* Ca5MgSe6 (No. 189): WC calculated band gap 2.19 eV
* In3AlP2Sb2 (No. 156), (10-10) biaxial strain, ε_∥ = +1%, ε_⊥ = 0: r2SCAN calculated band gap 0.00 eV
* rutile vanadium(IV) oxide (No. 136), -1.2% strain applied along the [110] axis: PBEsol calculated band gap 0.00 eV [experimental value: unstrained VO2 (phase not stated): band gap = 0.6 eV (insulating phase)]
* C5FeO5 (No. 15), P = 1.5 GPa: HSE06+D3 calculated band gap 4.79 eV